Simulation summary

According to SCAN+rVV10, zinc substituting for tin in Cu3Au-type Ni3Sn (1 in 8) has a density of states within about 0.4 eV of the Fermi level of 0.863 states/eV per atom.

According to PBEsol, a neutral vacancy on the antimony sublattice (site 1 of 3) in Sc6Sb5Se (space group C2/m, no. 12) (36-atom cell) has a density of states within about 0.4 eV of the Fermi level of 0.381 states/eV per atom.

At the rMS-RPBEl level, a neutral vacancy on the gold sublattice (4-fold site) in CaAu2GaAl (space group P4/nmm, no. 129) (30-atom cell) shows a density of states within about 0.4 eV of the Fermi level of 0.424 states/eV per atom.

At the r2SCAN level, a neutral Ti vacancy (site 4 of 5) in Ti5V3C4 (space group Cm) (36-atom cell) shows a density of states within about 0.4 eV of the Fermi level of 0.706 states/eV per atom.

According to HSE06, a neutral oxygen self-interstitial in CaPbSn2O6 (space group Amm2, no. 38) (30-atom cell) has a calculated widest gap near the Fermi level of 2.407 eV and a calculated gap between filled and empty levels of 2.407 eV.

According to PBEsol, MgCdSTe (space group Pmc21, no. 26) has a calculated band gap of 1.22 eV.

According to HSE06, La2PdIn2 (0 0 1) (space group C2/m, no. 12) (11.3 Å film) has a calculated band gap of 0.00 eV.

At the LAK level, Pb3S2Se (0 1 0) (space group P21/m, no. 11) (8.4 Å film) shows a calculated smallest direct gap of 1.892 eV.

At the r2SCAN+D3(BJ) level, aluminum substituting for gallium (site 2 of 2) in In4Ga3Sb7 (space group I-4m2, no. 119) (1 in 6) (remark: doubtful: it includes the strain energy of another functional's geometry) shows a substitution energy of -0.03 eV.

At the r2SCAN level, Mg substituting for Sr in BaSr2Ca3 (space group P4/mmm) (1 in 8) shows a lattice constant a of 4.639 Å, a lattice constant c of 13.91 Å, a mean distance from the doped site to its 14 nearest neighbours of 4.069 Å and a change in volume per atom of -2.729 %.

At the rSCAN level, a neutral C interstitial in La6In2NO (space group Fm-3m) (40-atom cell, from the pure elements) (remark: doubtful: it includes the strain energy of another functional's geometry) shows a formation energy of 0.87 eV.

According to MVS, silver substituting for indium in Y2ZrInC (space group P4/mmm, no. 123) (1 in 6) has a density of states within about 0.4 eV of the Fermi level of 0.461 states/eV per atom.

According to r2SCAN, a neutral scandium-on-gold antisite defect in Sc4AuZnGa2 (space group R-3m, no. 166) (32-atom cell, from the pure elements) has a formation energy of 2.09 eV.

At the SevenNet-l3i5 (machine-learned potential) level, MgZr4Zn (space group P4/mmm) (remark: without LO-TO splitting) shows a highest zone-center phonon frequency of 215 cm⁻¹.

At the PET-MAD-S 1.6 (machine-learned potential) level, aluminum substituting for mercury (site 1 of 3) in Cd3Hg3S5Se (space group P1, no. 1) (1 in 9) shows a substitution energy of -2.44 eV.

Measurements on SnS2 (P-3m1) find an electron affinity of 4.16 eV (single crystal, 300 K, slight surface contamination, possible band bending, XPS and IPES). At the PBEsol+D3(BJ) level, a sheet of SnS2 (space group R-3m) (1 layer) shows an electron affinity of 5.18 eV.

At the PBEsol+DMFT level, Fe4Ni (0001) (space group R-3m, no. 166) (10.0 Å film) shows a largest lasting moment of a d shell in the paramagnet of 2.203 μB and a largest instantaneous moment of a d shell of 2.607 μB.

At the r2SCAN level, a neutral phosphorus self-interstitial in InAl7P2As6 (space group Pm, no. 6) (32-atom cell) shows a calculated widest gap near the Fermi level of 0.237 eV and a calculated gap between filled and empty levels of 0.000 eV.

At the r2SCAN level, a neutral gallium-on-palladium antisite defect in Ca2Pd3Ga (space group R-3m, no. 166) (24-atom cell, from the pure elements) shows a formation energy of 0.61 eV.

According to r2SCAN, tantalum substituting for zirconium in Zr3Zn3N (space group Fd-3m, no. 227) (1 in 12) has a density of states within about 0.4 eV of the Fermi level of 0.593 states/eV per atom.

According to HSE06, a neutral vacancy on the tungsten sublattice (next to 6 Nb and 2 W) in Nb3W5 (space group Im-3m, no. 229) (32-atom cell) has a density of states within about 0.4 eV of the Fermi level of 0.529 states/eV per atom.

At the PBEsol level, Ba2ZnAl (11-20) (space group R3m, no. 160) (4.5 Å film) (remark: doubtful) shows a density of states within about 0.2 eV of the Fermi level of 1.220 states/eV per atom.

At the LDA level, neutral fluorine in an interstitial position in CsGeO6I (space group P312, no. 149) (27-atom cell) shows a net spin moment of the cell of 1 μB and a largest spin moment on one atom of 0.397 μB.

According to r2SCAN-L, ZrNbO4 (0 0 1) (space group C2/m, no. 12) (6.4 Å film) (remark: doubtful: a missing or small moment may come from starting with too little spin, or none) has a calculated band gap of 0.00 eV.